DFT results

Q: What does ωB97X-D3(BJ) give for gaseous Zr(SH)4⁻ (doublet, anion of: tetrakis(sulfanyl)zirconium)?
A: The Hirshfeld partial charge on zirconium is 0.29 e, the least positive Hirshfeld charge on one sulfanyl ligand is -0.33 e, the most positive Hirshfeld charge on one sulfanyl ligand is -0.32 e, the Hirshfeld spin density on Zr is 0.77 and the Hirshfeld spin population on each sulfanyl ligand is 0.06.

Q: What does ωB97X-D3(BJ) give for gaseous Zr(OMe)4(CO)⁺ (doublet, cation of: carbonyltetramethoxozirconium)?
A: The Hirshfeld partial charge on zirconium is 0.82 e, the least positive Hirshfeld partial charge on a methoxide ligand is -0.12 e, the maximum Hirshfeld charge among the OMe ligands is 0.32 e, the charge on the carbonyl ligand from Hirshfeld population analysis is 0.24 e, the Hirshfeld spin density on Zr is 0.00 and the lowest Hirshfeld spin population on any one OMe ligand is 0.02.

Task: estimate the ωB97X-D3(BJ) result for gaseous Zr(OMe)4(NH3) (name: amminetetramethoxozirconium).
Answer: Hirshfeld partial charge on zirconium 0.78 e, least positive Hirshfeld partial charge on a methoxide ligand -0.26 e, maximum Hirshfeld charge among the OMe ligands -0.22 e and Hirshfeld charge of the ammine ligand 0.24 e

Q: What does ωB97X-D3(BJ) give for gaseous ZrH4 (name: zirconium tetrahydride)?
A: The Hirshfeld partial charge on zirconium is 0.73 e and the per-atom H Hirshfeld charge is -0.18 e.

Task: estimate the ωB97X-D3(BJ) result for gaseous ZrEtCl (name: chloro(ethyl)zirconium) (remark: a ground state's spin is unsure).
Answer: Hirshfeld partial charge on zirconium 0.41 e, q_Hirshfeld(Et) -0.15 e, Hirshfeld partial charge on chlorine -0.26 e, Hirshfeld spin density on Zr 1.83, Hirshfeld spin pop. on Et 0.14 and Hirshfeld spin density on Cl 0.04

Q: What does ωB97X-D3(BJ) give for gaseous ZrF⁻ (triplet, anion of: zirconium monofluoride)?
A: The Hirshfeld partial charge on zirconium is -0.65 e, the Hirshfeld partial charge on fluorine is -0.35 e, the Hirshfeld spin density on Zr is 1.98 and the Hirshfeld spin density on F is 0.02.

Q: What does ωB97X-D3(BJ) give for gaseous ZrCl(OEt) (name: chloro(ethoxo)zirconium) (remark: a ground state's spin is unsure)?
A: The Hirshfeld partial charge on zirconium is 0.47 e, the Hirshfeld partial charge on chlorine is -0.28 e, the Hirshfeld group charge q(OEt) is -0.19 e, the Hirshfeld spin density on Zr is 1.93, the Hirshfeld spin density on Cl is 0.04 and the OEt Hirshfeld spin population is 0.04.

Q: What does ωB97X-D3(BJ) give for gaseous ZrCl(OH)2 (name: chlorodihydroxozirconium)?
A: The Hirshfeld partial charge on zirconium is 0.66 e, the Hirshfeld partial charge on chlorine is -0.26 e, the net Hirshfeld charge per coordinated OH group is -0.20 e, the Hirshfeld spin density on Zr is 0.96, the Hirshfeld spin density on Cl is 0.01 and the sum of the O and H Hirshfeld spin populations in each hydroxo ligand is 0.01.

Task: estimate the ωB97X-D3(BJ) result for gaseous ZrH2Cl⁺ (singlet, cation of: chlorodihydridozirconium).
Answer: Hirshfeld partial charge on zirconium 1.18 e, per-atom H Hirshfeld charge -0.10 e and Hirshfeld partial charge on chlorine 0.02 e

Q: What does ωB97X-D3(BJ) give for gaseous ZrCl3(NHtBu) (name: (tert-butylamido)trichlorozirconium)?
A: The Hirshfeld partial charge on zirconium is 0.63 e, the lowest Cl Hirshfeld atomic charge is -0.21 e, the Hirshfeld charge of the most positive chlorine atom is -0.19 e and the Hirshfeld charge on the tert-butylamido ligand is -0.03 e.

Task: estimate the ωB97X-D3(BJ) result for gaseous ZrCl3(NEtMe)⁺ (doublet, cation of: trichloro(ethylmethylamido)zirconium).
Answer: Hirshfeld partial charge on zirconium 0.72 e, per-atom Cl Hirshfeld charge -0.09 e, sum of Hirshfeld atomic charges over the ethylmethylamido ligand 0.54 e, Hirshfeld spin density on Zr 0.04, Hirshfeld atomic spin population of each Cl 0.01 and sum of Hirshfeld atomic spin populations over the ethylmethylamido ligand 0.94

Q: What does ωB97X-D3(BJ) give for gaseous ZrF4(SMe2)⁻ (doublet, in loosely held pieces, anion of: (dimethyl sulfide)tetrafluorozirconium)?
A: The Hirshfeld partial charge on zirconium is 0.65 e, the lowest F Hirshfeld atomic charge is -0.33 e, the Hirshfeld charge of the most positive fluorine atom is -0.32 e, the Hirshfeld spin density on Zr is 0.04, the lowest integrated spin density on a single F atom (Hirshfeld partitioning) is 0.00 and the max. Hirshfeld spin on any one F atom is 0.01.

Q: What does ωB97X-D3(BJ) give for gaseous ZrCl4(NH3)⁺ (doublet, cation of: amminetetrachlorozirconium)?
A: The Hirshfeld partial charge on zirconium is 0.67 e, the lowest Cl Hirshfeld atomic charge is -0.08 e, the Hirshfeld charge of the most positive chlorine atom is 0.08 e, the Hirshfeld charge of the ammine ligand is 0.38 e, the Hirshfeld spin density on Zr is 0.01 and the lowest integrated spin density on a single Cl atom (Hirshfeld partitioning) is 0.00.

Task: estimate the ωB97X-D3(BJ) result for gaseous ZrH3 (name: zirconium trihydride).
Answer: Hirshfeld partial charge on zirconium 0.60 e, per-atom H Hirshfeld charge -0.20 e, Hirshfeld spin density on Zr 0.99 and Hirshfeld atomic spin population of each H 0.00

Task: estimate the ωB97X-D3(BJ) result for gaseous ZrCpH3 (name: (cyclopentadienyl)trihydridozirconium).
Answer: Hirshfeld partial charge on zirconium 0.53 e, charge on the Cp moiety from Hirshfeld population analysis 0.06 e and Hirshfeld net atomic charge of each hydrogen atom bonded only to the central zirconium atom -0.20 e

Q: What does ωB97X-D3(BJ) give for gaseous ZrF3(OH)⁺ (doublet, cation of: trifluoro(hydroxo)zirconium)?
A: The Hirshfeld partial charge on zirconium is 1.25 e, the per-atom F Hirshfeld charge is -0.20 e, the Hirshfeld charge of the hydroxo ligand is 0.35 e, the Hirshfeld spin density on Zr is 0.03, the Hirshfeld atomic spin population of each F is 0.00 and the Hirshfeld spin density on the hydroxide ligand is 0.96.